Computed values

1. tetragonal polymorph of ZrO2 (P42/nmc) with titanium replacing 3.12% of the host cations, stress-free, one quasi-random Zr31TiO64 cell: r2SCAN (remark: the same calculation in r2SCAN+rVV10 missed its lab check) orientationally averaged static dielectric constant, clamped cell 54.8, lowest principal clamped static permittivity ε^S 18.3, intermediate principal static dielectric constant (strain-clamped) 72.4, highest principal component of the static clamped-strain permittivity 73.7
2. SeOF2⁺ + F + 2e⁻ channel in electron ionization of gaseous SeOF3: B2GP-PLYP-D3(BJ)//ωB97X-D3(BJ) (remark: not checked against measurements) thermochemical reaction threshold ΔE(0 K) 12.71 eV
3. amorphous Al2O3 surface at a coverage of 7.2 OH per nm², surface Al atom (bonded to 4 O; 3.4 Å below the adsorbate-free surface's top heavy atom) beside intact adsorbed MoF6, coverage 0.90 per nm²: PBEsol ΔSCF on r²SCAN+rVV10 geometries (remark: its lab check passed, but had no case like this; one small patch, and a learned potential made the glass; the surface is metastable, as it has a lower form; includes a rearrangement of the slab; at best metastable, as a reacted form is lower; a bond of the surface opens) binding energy offset of the aluminum 2p3/2 photoemission peak from the substrate's own peak 0.75 eV
4. crystalline SiO2 in the α-cristobalite form, (101) face, with 4.9 F atoms/nm², reaction Si* + F* + Si(CH3)3(OCH3)(g) → Si(OCH3)* + SiF(CH3)3(g) at a top Si atom (originally bonded to 3 O and 1 F), 1.63 nm² cell: ωB97M-V//r²SCAN+rVV10 (remark: not checked against measurements) reaction energy of the ligand's uptake -0.29 eV
5. EtOH adsorbed on Si(100)-(2×1), with one Cl on each dimer atom, coverage 0.85 per nm², intact: r²SCAN+rVV10 (remark: not checked against measurements) E_ads (negative for stable adsorption) -0.25 eV
6. a-InGaZnO (In:Ga:Zn = 1:1:2), hydroxyl's O at interstitial H (charge +1): HSE06 ΔSCF on r²SCAN geometries (remark: a learned potential made the glass; without the cell's charged background, about 0.2 eV higher per unit of positive charge; some sites include a lasting rearrangement of the glass) O 1s core-level shift (CLS) averaged over 23 sites and referenced to the mean O binding energy in the defect-free film 1.63 eV, lowest of 23 site-resolved oxygen 1s binding-energy shifts, with the oxygen mean in the defect-free film taken as zero 0.83 eV, ΔBE(O 1s) relative to the O mean in the defect-free film (max of 23 sites) 2.35 eV, ΔE_B(O 1s) averaged over the 4 sites with a first coordination shell of 1 Ga and 1 Zn, measured from the mean O value in the film without defects 1.83 eV, ΔE_B(O 1s) averaged over the 5 sites with a first coordination shell of 2 In and 1 Zn, measured from the mean O value in the film without defects 1.52 eV, ΔE_B(O 1s) averaged over the 6 sites with a first coordination shell of 1 In and 2 Zn, measured from the mean O value in the film without defects 1.65 eV
7. CN(ads) on Mo3Si(110) with Si termination: r²SCAN+rVV10//rev-vdW-DF2 (remark: the same calculation in rev-vdW-DF2 missed its lab check) formation energy w.r.t. CH4(g) + NH3(g) + H2(g) 2.87 eV
8. gaseous SiCl2(OMe2), name: dichloro(dimethyl ether)silicon: ωB97M-V//ωB97X-D3(BJ) (remark: not checked against measurements) IE_v 8.63 eV, AIE 7.77 eV, AEA to a weakly bound anionic complex of fragments 0.67 eV, anion VDE (anion is a weakly bound complex of fragments) 1.50 eV
9. polar orthorhombic (Pca21) HfO2 with Ca on 3.12% of the cation sites and compensating vacancies on 1.56% of the O sites, (111) film at +3% biaxial strain, one quasi-random Hf31CaO63 cell, single domain, axis 1 the long one and 3 along the polarization as counted from fluorite: r2SCAN (remark: not checked against measurements) piezoelectric coefficient e31 -4.55 C/m², piezoelectric coefficient e32 -2.55 C/m², piezoelectric coefficient e15 -0.68 C/m², piezoelectric coefficient e24 0.53 C/m²
10. surface step CNH2* ⟶ NH2* + C* on the silicon-terminated (112) facet of tetragonal MoSi2: harmonic transition-state theory on rev-vdW-DF2 (remark: this method missed its lab check on barriers; the surface itself rearranges) log10 of the backward rate constant in site⁻¹ s⁻¹ at 300 °C and unit coverages -0.1
11. the reaction MoCp(CO)2(NO)* + H* → Mo(CO)2(NO)* + CpH* on Mo(110) precovered with 11.4 H per nm², 1.75 nm² cell: RPBE//rev-vdW-DF2 (remark: an adsorbed state may be short-lived; only an estimate, as no saddle converged) ΔE‡ from the separately adsorbed reactants 4.84 eV
12. SiMe3(NHSiMe3) adsorbed on hydroxylated monoclinic HfO2(-111), with 2.3 terminal OH and 2.3 bridging OH per nm², coverage 0.76 per nm², intact: r²SCAN+rVV10 (remark: not checked against measurements) E_ads (negative for stable adsorption) -1.34 eV
13. TiN [Fm-3m], (9 -1 1) face, unreconstructed, vicinal to (100), second lowest-energy edge termination in PBEsol at midway chemical potentials, whose least coordinated atom is Ti with 3 neighbours, with 0.5 fewer N atoms per period than the crystal and its terraces would have: LDA on rescaled PBEsol geometries (remark: not checked against measurements) specific surface energy (chemical potentials midway between the pure elements' limits) 2.26 J/m2
14. Ru(EtCp)2 adsorbed on β-Si3N4(0001) with 6.0 OH and 6.0 NH per nm², coverage 0.67 per nm², intact: r²SCAN+rVV10 (remark: the surface is metastable, as it has a lower form) net charge of the adsorbed species by Bader partitioning 0.07 e, vacuum level shift upon adsorption -0.67 eV
15. TaAs [I41md], freestanding 0.59-nm-thick (001)-oriented thin film, 4 atomic layers, unlike faces with the top one Ta-terminated: r2SCAN (remark: not checked against measurements; magnetic here, unlike the bulk, perhaps spuriously) formation energy per atom relative to the parent bulk crystal at 0 K 0.837 eV/atom, (E − E_bulk)/A at 0 K (A the nominal surface area) 2.26 J/m2
16. Pt(111)/w-Al0.67Sc0.33N(0001)/Pt(111) capacitor in short circuit, 8 cation planes thick, ordered alloy with zigzag chains of the rarer cation, fcc Pt strained to fit the film, abrupt single-domain model, with Si in place of all the outermost cations at its top interface, polarized toward the top interface: PBEsol on r²SCAN+rVV10 geometries (remark: not checked against measurements; an electrode reconstructed) electron barrier shift ΔΦ_e at the upper interface (nonstoichiometric minus stoichiometric) 0.21 eV